Computed values

HISS run on near-interface Si vacancy in SiO2/Si0.75Ge0.25(110) with the Si0.75Ge0.25 strained to match Si, 4.5 Å into Si0.75Ge0.25 from interface no. 2, site having 1 Ge and 3 Si atoms as bonding partners (remark: one site in one model; a broken-symmetry spin state; the same calculation in HSE06 missed its lab check) finished: transition level above valence band of Si0.75Ge0.25 (0/-1) = 0.76 eV
HSE06 run on N on Si's site near the interface of HfO2/SiO2 on Si0.75Ge0.25(001) strained to Si, 2.7 Å into the Si0.75Ge0.25 from interface 1, the upper (001) face of Si0.75Ge0.25 against SiO2 (remark: one site in one model; this method missed its lab check) finished: transition level above valence band of Si0.75Ge0.25 (0/-1) = 0.54 eV
HSE06 run on vacant Si site near the interface between a pseudomorphic Si0.75Ge0.25 layer and its Si(001) substrate, interface 1, 2.1 Å into Si0.75Ge0.25, 4×Si coordination (remark: one site in one model; one charge is only metastable; a nearby site is lower; a lower state of another sort isn't counted; this method missed its lab check) finished: transition level above valence band of Si0.75Ge0.25 (+2/+1) = -0.24 eV, transition level below conduction band of Si0.75Ge0.25 (+2/+1) = 1.15 eV, transition level above valence band of Si (+2/+1) = 0.02 eV, transition level below conduction band of Si (+2/+1) = 1.10 eV, transition level above valence band of Si0.75Ge0.25 (+1/0) = -0.21 eV, transition level below conduction band of Si0.75Ge0.25 (+1/0) = 1.12 eV